Compound; Case; Method; Remark; Result
non-crystalline SiCN hydrogenated to 39 at.% H (cell formula Si36N22C28H54); reaction Si-N + CH3OH → Si-OCH3 + H-N of one molecule with one Si-N bond, single reaction site chosen for low E_product, 1.79 Å bond, first shell of attacked Si: 4 N, of leaving N: 3 Si, θ at N = 112° and 127° relative to the bond; r2SCAN+rVV10; "this method missed its lab check on reaction energies; the glass is a bond-switching model"; "ΔrG at 25 °C and gas partial pressures of 1 bar each -1.31 eV; ΔrG at 400 °C and gas partial pressures of 1 bar each -0.65 eV; ΔrG at 900 °C and gas partial pressures of 1 bar each 0.19 eV"
InGaZnO4 (amorphous); reaction Zn-O + H2O → Zn-OH + H-O of one molecule with one Zn-O bond, for one 1.97 Å Zn–O bond chosen for a low-energy transition state, attacked Zn bonded to 4 O, leaving O bonded to 2 Zn and 2 In at 84°, 113° and 166° to that bond; r2SCAN+rVV10; "this method missed its lab check on reaction energies; a learned potential made the glass; other bonds change too; the search is unsure in glasses with a metal; the attacked bond doesn't fully break"; "ΔrG at 25 °C and gas partial pressures of 1 bar each 0.09 eV; ΔrG at 400 °C and gas partial pressures of 1 bar each 0.72 eV; ΔrG at 900 °C and gas partial pressures of 1 bar each 1.53 eV"
amorphous organosilicate dielectric (SiCOH) averaging 0.67 methyl groups per silicon atom (simulated as Si27C18O45H54); reaction Si-CH3 + H2 → Si-H + CH4 of one molecule with one Si-CH3 bond, one site picked for a low-lying product, d(Si–C) = 1.84 Å, attacked Si bound to 3 O + 1 C, leaving C to 3 H + 1 Si, ∠Si–C–X = 107°, 112°, 113°; r2SCAN+rVV10; "this method missed its lab check on reaction energies; the glass is a bond-switching model"; "reaction free energy (25 °C, 1 bar of each gas, by-product in the gas phase) -0.11 eV; reaction free energy (400 °C, 1 bar of each gas, by-product in the gas phase) -0.20 eV; reaction free energy (900 °C, 1 bar of each gas, by-product in the gas phase) -0.25 eV"